DFT results

MnFeW2O8 [C2/m] by r²SCAN => net moment 0.75 μB per atom
Sr2ZrRuO6 [C2/m], +2% [100] uniaxial strain by GGA-PBE => net moment 0.20 μB per atom
LaCo2Al3 [Cmcm] by GGA-PBE => net moment 0.00 μB per atom
BaMnPAs [I4/mmm], (110) plane strained biaxially by +0.8% by GGA-PBEsol => net moment 0.00 μB per atom